When TiTa2Cu (P4mm) is calculated with HSE06, the theoretical energy gap is 0.0 eV.
When Zr2VNiGe2 (P-4m2, no. 115) is calculated with PBEsol+DMFT, the theoretical energy gap is 0.0 eV.
We ran PBEsol on YLuC3N6 (Cm, no. 8) and found that its m_e* is 0.77 m_0.
When Sn3Ge12C (P3m1, no. 156) is calculated with SCAN+rVV10, the formation energy is 0.3 eV atom⁻¹.
We ran rev-vdW-DF2 on W3SeS (Cmcm, no. 63) and found that its formation energy is 0.0 eV atom⁻¹.
When CoCu7 (P-6m2, no. 187) is calculated with OFR2 (remark: doubtful: it includes the strain energy of another functional's geometry), the formation energy is 0.1 eV atom⁻¹.
When Ti2Rh2GaAl (P-6m2) is calculated with r²SCAN, the cell volume per atom is 15 Å³/atom.
We ran HSE06 on Li2MgSnTe4 (I-4, no. 82) and found that its formation energy is -0.8 eV atom⁻¹.
When PdCo3SiGe3 (Cm) is calculated with MACE-MPA-0 (machine-learned potential), the incompressibility is 135 GPa.
When LaInS2 (R-3m, no. 166) (external pressure of 0.5 GPa) is calculated with TM, the cell volume per atom is 28 Å³/atom.
We ran r²SCAN on Ti3FeTe6 (R-3, no. 148) and found that its a is 6.598 Å, its cell length c is 18.81 Å, its D_calc is 6.778 g/cm3 and its average nearest-neighbor distance is 2.670 Å.
We ran PET-OMat-S (machine-learned potential) on Co3FeNi4 (Cm) and found that its formation energy is 0.0 eV atom⁻¹.
We ran AM05 on FeCo3Ni2 (Cmmm, no. 65) and found that its DOS within ~0.2 eV of E_F is 1.108 states/eV per atom, its spin polarization P close to the Fermi level is -72.35 % and its largest atomic spin magnetic moment is 2.618 μB.
We ran HSE06 on NaSnBr3 (sodium tin bromide) (P1, no. 1) (Cm chemical order, 57% hetero-pairs) and found that its theoretical energy gap is 2.6 eV.
We ran MACE-MPA-0 (machine-learned potential) on K3TaSeTe3 (R3m, no. 160) (ε_[0001] = -0.5%, uniaxial) and found that its total energy per atom referenced to zero strain is 0.065 meV per atom and its stress along the uniaxial loading direction (positive for tension) is -0.109 GPa.
When Hf3Co3Cu4 (P3m1, no. 156) is calculated with PET-OMat-S (machine-learned potential), the frequency of the lowest Γ-point optical mode (negative values denote imaginary frequencies) is 20.06 cm^-1.